- La2Rh4NiPdB2 (I4/mmm, no. 139), ε_[001] = +1.5%, uniaxial: r2SCAN+rVV10+SOC density of states within about 0.2 eV of the Fermi level 0.174 states/eV per atom, energy relative to the unstrained cell 2.289 meV/atom, uniaxial stress, positive in tension 3.205 GPa
- LaAuGa6 (P4/mmm, no. 123), biaxially strained by -1% in the (100) plane: LDA density of states within about 0.2 eV of the Fermi level 0.270 states/eV per atom
- Sc2NbB6 (P6/mmm, no. 191): HSE06 density of states within about 0.2 eV of the Fermi level 0.147 states/eV per atom
- Sc3Pd2Zn3Si (P-62m, no. 189): HSE06 (remark: doubtful) density of states within about 0.2 eV of the Fermi level 0.400 states/eV per atom